r2SCAN+rVV10 predicts that a Mo atom (bonded to 5 Cl, and to 2 Mo of the surface) of intact adsorbed MoCl5 on clean Mo(110) (surface concentration Γ = 0.89 nm⁻²) (remark: may be in another magnetic state; at best metastable, as a reacted form is lower) has a distance from Mo to its nearest bonded Cl neighbour of 2.39 angstrom, a longest Mo-Cl bond distance of 2.59 angstrom, a shortest bond length Mo-Mo (to the surface) of 2.58 Å, a longest bond length Mo-Mo (to the surface) of 2.59 Å and a Δz above the uppermost heavy atom of the adsorbate-free surface of 2.2 angstrom.

scalar-relativistic r2SCAN predicts that an isolated system of one neutral sulfur atom and one neutral rubidium atom (lowest-energy spin-unrestricted solution found) has a number of unpaired electrons (nα − nβ) at r = 0.2 Å of 1, a number of unpaired electrons (nα − nβ) at r = 0.25 Å of 1, a number of unpaired electrons (nα − nβ) at r = 0.3 Å of 1, a number of unpaired electrons (nα − nβ) at r = 0.35 Å of 1, a number of unpaired electrons (nα − nβ) at r = 0.4 Å of 1 and a number of unpaired electrons (nα − nβ) at r = 0.45 Å of 1.

ωB97M-V//r2SCAN+rVV10 gives MoCl5 adsorbed on Si0.5Ge0.5(100)-(2×1), with one H on each dimer atom (coverage 0.82 per nm², intact) (remark: not checked against measurements; one random arrangement of the alloy; a bond of the surface opens) a binding energy to the surface (negative if bound) of -1.21 eV.

HSE06 ΔSCF on r2SCAN geometries gives an O atom (of a hydroxyl; neighbours In at 2.21 Å (which has 6 O), In at 2.28 Å (6 O); H at 0.967 Å; 0.97 Å from the defect) at an O vacancy holding two H (charge +2; as one H on metal and a hydroxyl; the missing O was bonded to 2 In and 2 Zn; nearest metals In at 2.0 Å, Zn at 2.1 Å, In at 2.7 Å, Zn at 3.3 Å and Zn at 3.4 Å) in amorphous In-Zn oxide (In:Zn = 2:1) (remark: a learned potential made the glass; without the cell's charged background, about 0.2 eV higher per unit of positive charge) an O 1s core-level binding energy shift relative to the O average in the defect-free film of 1.44 eV.

r2SCAN meta-GGA gives a Ga atom (bonded to 4 O and 1 H; to 4 O without the defect; 1.79 Å from the defect) at interstitial H (charge -1; as H on metal; nearest metals Zn at 1.6 Å, Ga at 1.8 Å, Ga at 2.7 Å, Ga at 3.4 Å and Ga at 3.4 Å) in amorphous In-Ga-Zn-O (In:Ga:Zn = 1:4:1) (remark: not checked against measurements; a learned potential made the glass; usually not the lowest form at this charge; without the cell's charged background, about 0.2 eV higher per unit of positive charge; with the core hole its sign may differ) an initial-state Ga 1s core-level binding energy shift relative to the Ga average in the defect-free film of 0.23 eV and an initial-state chemical shift of the Ga 1s XPS binding energy from the same atom's defect-free value of -0.09 eV.

HSE06 on r2SCAN geometries predicts that an O atom (bonded to 2 In and 2 Zn; 2.75 Å from the defect) at an O vacancy holding one H (charge +1; as H on metal; the missing O was bonded to 1 In and 2 Zn; nearest metals Zn at 1.8 Å, Zn at 1.9 Å, In at 2.8 Å, Zn at 2.8 Å and Zn at 3.3 Å) in amorphous In-Ga-Zn-O (In:Ga:Zn = 1:1:2) (remark: such values missed their lab check; a learned potential made the glass; the sign means little, as η is near 1) has a C_Q(¹⁷O) of -2.91 MHz.

r2SCAN+rVV10 predicts that Cl atom adsorbed on bare GaP(110) (at an adsorbate coverage of 0.80 per square nanometre) has a shortest bond length between an Cl atom of the adsorbate and an Ga atom of the surface of 2.17 angstrom.

r2SCAN on r2SCAN+rVV10 geometries predicts that an F atom (bonded to Mo; F-Mo 1.84 Å) of intact adsorbed MoF6 on bare monoclinic HfO2(-111) (coverage 0.76 per nm²) (remark: at best metastable, as a reacted form is lower; less sure, as electrons probably drifted into a level that the hole pulls down) has a QTAIM charge of F in the presence of the core hole, including the hole's charge of 0.06 e and a change in adsorbate Bader electron population from the ground state to the core-hole state (overestimates electron transfer) of 0.48.

r2SCAN+rVV10 gives AlMe2(OiPr) adsorbed on bare Pt(111) (not dissociated, surface concentration 0.94E14 cm-2) (remark: partly dissociated, with a bond stretched by over 18%) a total Bader charge summed over the adsorbate atoms, net of nuclear charge of 1.19 e and a Δφ upon adsorption of -0.85 eV.

DFT-LDA gives a rutile cell of 8 TiO2 formula units with substitution of 2 Y for Ti and 2 Cl for O (lowest arrangement found, stress-free, space group Imma, the ideal rutile cell's axes a ≤ b) (remark: the same calculation in PBEsol on the r2SCAN+rVV10 structure missed its lab check) an ε∞,aa of 6.11, a high-frequency dielectric constant along b of 6.11 and an optical permittivity ε∞ along c of 6.54.

rev-vdW-DF2//r2SCAN+rVV10 predicts that the reaction OH* + triazole → C2H2N3* + H2O (triazole = 1,2,4-triazole) on OH-terminated amorphous Al2O3 (7.2 OH nm⁻²) (supercell area of 1.11 nm²) (remark: r2SCAN+rVV10 missed its lab check on barriers; a lower path may exist; one patch of a glass that a learned potential made; other bonds change too; the slab has a lower form) has a transition-state energy relative to the separated reactants of -0.25 eV.

transition-state theory on r2SCAN+rVV10 gives the reaction Ge2H6(g) → GeH3* + GeH3* (dissociative adsorption; the two halves go to facing atoms of two dimer rows) at whichever two nearby dimer atoms give the lowest path (bare Si and bare Si) on 2×1-reconstructed clean Si(001) surface at −3.0% biaxial in-plane strain (surface supercell of 2.22 nm²) (remark: this method missed its lab check on barriers; a state with two lone dangling bonds may have a lower, spin-polarized form) a base-10 logarithm of the per-site rate (s⁻¹, per free site) of barrier crossing from the gas at 1 Torr and 400 °C of 1.2, a base-10 logarithm of the per-site rate (s⁻¹, per free site) of barrier crossing from the gas at 1 Torr and 600 °C of 1.4, a base-10 logarithm of the per-site rate (s⁻¹, per free site) of barrier crossing from the gas at 1 Torr and 800 °C of 1.5, a base-10 logarithm of the per-site rate (s⁻¹, per free site) of barrier crossing from the gas at 1 Torr and 1000 °C of 1.7, a log10 k (s⁻¹) for barrier crossing from the adsorbed state, 400 °C of 7.3 and a log10 k (s⁻¹) for barrier crossing from the adsorbed state, 600 °C of 8.5.

r2SCAN+rVV10 gives OH adsorbed on bare monoclinic ZrO2(-111) (coverage 0.75 per nm², intact) a shortest bond length between an O atom of the adsorbate and an Zr atom of the surface of 2.17 angstrom and a largest change in O-H bond length on adsorption of -0.009 angstrom.

r2SCAN+rVV10 gives one N2 molecule in Si44N62H26 supercell representing amorphous SiN:H with 20 at% H (at one cell's bottleneck, in a ring of 6 Si and 6 N atoms, centred 1.52 Å from the nearest atom of the undisturbed glass, closest contact N to H 2.03 Å, at the transition state) (remark: the glass is a bond-switching model; for the intact gas, which may also react with the glass) a harmonic vibrational frequency of the guest's highest mode with the glass atoms frozen of 2410 1/cm, a 2nd highest harmonic frequency of the guest (host atoms fixed) of 400 1/cm, a 3rd highest guest harmonic frequency in the frozen-host approximation of 340 1/cm, a 4th highest guest harmonic frequency in the frozen-host approximation of 330 1/cm and a 5th highest guest harmonic frequency in the frozen-host approximation of 230 1/cm.

r2SCAN+rVV10//rev-vdW-DF2 gives the reaction Al(CH3)2BrCl* → Al(CH3)2Cl* + Br* on Al-terminated Al3Ti(110) (remark: this method puts whole depositions too far uphill; an adsorbate has partly split) an energy change of the surface reaction, each species adsorbed on its own of 0.05 eV.

HSE06 hybrid DFT gives O-vacancy defect near the interface of an amorphous HfO2 film on amorphous InGa3Zn2O8 (5.8 Å deep in a-HfO2 from interface 1, bonded to 4 Hf, for EF at the valence band edge of a-InGa3Zn2O8 and O2 molecules as the reservoir) (remark: one site in one model; not converged with the cell's size; a lower structure may be missing; not checked against measurements) a defect formation energy in charge state +2 of -3.28 eV.